Simulation summary

[vdW-DF-cx] ordered Mg0.25Hg0.125Zn0.625Se [#156]: calculated VBM–CBM gap = 0.69 eV
[r2SCANh] B3As2Sb [#44], (010) in-plane biaxial strain of -2.4%: calculated direct band gap = 1.663 eV
[r2SCAN+D3(BJ)-ATM] RbIF6 [#148], cell parameters taken from CsIF6 (remark: without LO-TO splitting): highest Γ-point phonon frequency = 562 cm-1
[SevenNet-0 (machine-learned potential)] ordered Ge1.5Si1.5C [#25], external pressure of 6 GPa (remark: doubtful: it relaxed to a cell whose proportions differ from the given one's by over 8%): cell volume per atom = 15.0 Å^3/atom
[PBEsol] Ti3Mo2Ni [#123]: N(E) within ~0.2 eV of E_F = 1.068 states/eV per atom, G_Hill = 39.11 GPa, aggregate Young's modulus Y (VRH) = 109.4 GPa, single-crystal elastic constant C11 = 250.7 GPa, single-crystal elastic constant C12 = 157.5 GPa, single-crystal elastic constant C13 = 128.5 GPa
[HSE06] In2BaCl2Br2 [#12]: calculated VBM–CBM gap = 3.11 eV
[HSE06] La3In2Ga [#164], +0.75% strain applied along the [11-20] axis: N(E) within ~0.2 eV of E_F = 0.338 states/eV per atom, E_strain = 0.391 meV atom⁻¹, uniaxial stress (+ tensile, − compressive) = 0.514 GPa
[PBEsol] Mo4GaC2As [#187] (remark: without LO-TO splitting): highest Γ-point phonon frequency = 623 cm-1